Computed values

| Compound | Functional | Remark | log10 of the rate per molecule in s⁻¹ at a co-reactant partial pressure of 100 Pa and 400 °C |
|---|---|---|---|
| gas-phase reaction Sc(OiPr)3 + H2O → Sc(OH)(OiPr)2 + iPrOH | transition-state theory on PBE0-D3(BJ) | not checked against measurements; the saddle lies below the separated products; the reactants first form a complex; the barrier from the reactants' complex may be much higher | 6.5 |